oxygen vacancy in amorphous InGaZnO4, average over 5 sites, each O site surrounded by 3 In + 1 Zn
functional: HSE06
remark: a learned potential made the glass; not checked against measurements; the RPA puts such levels lower in energy; some of its traps are shallow in r2SCAN, and may ionise in a larger cell
trap depth Ec − Et (0/2+): 0.05 eV
E_CBM − ε(+2/0), with any energy-lowering hop made in each charge state: -0.11 eV
Ec − Et(+2/0), both charges kept at one site: 0.33 eV